Simulation summary

CsCl-type LiHg by DFT (r2SCAN) => bulk elastic modulus 36 GPa